With r2SCAN, we obtain for the Si_N defect (site 3 of 8) in monoclinic ordered In0.5Al0.5N in Pm (1-in-16 replacement) a lattice parameter a of 7.932 Å, a unit-cell parameter b of 3.365 Å, a cell length c of 8.076 Å, an average nearest-neighbor distance at the 4-coordinate dopant site of 2.352 Å and an atomic volume change ΔΩ/Ω0 of 4.820 %.
Calculations on the Si_Ge defect in tetragonal GeSY in I4/mmm (1-in-10 replacement) with PET-MAD-S 1.6 (machine-learned potential) yield a substitution energy E_sub of 0.18 eV.
Calculations on a neutral Mn vacancy in MnAu5Al in P4/mmm (28-atom cell) with PBEsol yield a near-Fermi-level density of states (DOS, window half-width ≈ 0.4 eV) of 0.369 states/eV per atom, a spin polarization around the Fermi energy of -7.66 %, a net μ_spin per cell of 4.534 Bohr magnetons and a maximum local spin moment of 4.246 Bohr magnetons.
Calculations on the Sc_Pt defect (next to 3 Pt and 3 Te) in mitrofanovite Pt3Te4 in R-3m (1-in-12 replacement) with optB88-vdW (remark: doubtful: it includes the strain energy of another functional's geometry) yield a substitution energy E_sub of -1.60 eV.
Calculations on Sc4IrCuAuIn in P2/m with PBEsol yield a formation energy per atom of -0.66 eV per atom.
Calculations on an orthorhombic AlCsH2(100) slab in Cmcm (14.8 Å thick film) with r2SCAN yield a surface formation energy of 0.36 J/m2.
Calculations on monoclinic Ag6Pd2Pt in C2/m with MS-B86bl yield a near-Fermi-level density of states (DOS, window half-width ≈ 0.4 eV) of 0.338 states/eV per atom.
Calculations on the neutral N_i defect in monoclinic Hf3N8TiZr4 in Cm (vs. pure elements, 48 atoms/cell) with LDA (remark: doubtful: it includes the strain energy of another functional's geometry) yield a formation energy of 1.38 eV.
Calculations on the O_N defect in cubic B3CaN6Sr4 in Im-3m (1-in-12 replacement) with SevenNet-l3i5 (machine-learned potential) yield a substitution energy E_sub of -1.60 eV.
With PBEsol, we obtain for the Sb_Mg defect in orthorhombic CdMg2S2Se in Cmc21 (1-in-12 replacement) a net μ_spin per cell of 1 Bohr magnetons and a maximum local spin moment of 0.303 Bohr magnetons.
Calculations on the Cu_Pt defect in tetragonal Ni3Pt2 in I4/mmm (1-in-10 replacement) with r2SCAN+rVV10 yield a near-Fermi-level density of states (DOS, window half-width ≈ 0.4 eV) of 1.076 states/eV per atom, a spin polarization around the Fermi energy of -60.72 %, a net μ_spin per cell of 14.05 Bohr magnetons and a maximum local spin moment of 0.854 Bohr magnetons.
Calculations on a rhombohedral Co4CuPt2(11-20) slab in R-3m (5.2 Å thick film) with optB88-vdW yield a total magnetic moment per atom of 1.11 Bohr magnetons per atom.
With PET-OMat-S+D3(BJ) (machine-learned potential), we obtain for the neutral V_C defect (site 4 of 8) in monoclinic C8Si7Ti in Cm (vs. pure elements, 32 atoms/cell) a formation energy of 3.13 eV.
With HSE06, we obtain for the neutral V_Si defect in tetragonal ScSiZr in P4/nmm (vs. pure elements, 24 atoms/cell) (remark: doubtful: it includes the strain energy of another functional's geometry) a formation energy of 3.42 eV.
With r2SCAN, we obtain for the Cd_In defect (site 2 of 3) in tetragonal Ag3CuIn4Te8 in P-4 (1-in-8 replacement) a lattice parameter a of 6.391 Å, a cell length c of 12.91 Å, an average nearest-neighbor distance at the 4-coordinate dopant site of 2.830 Å and an atomic volume change ΔΩ/Ω0 of -0.475 %.
Calculations on Ti2Sn in Pnma with PBEsol yield a formation energy per atom of -0.41 eV per atom.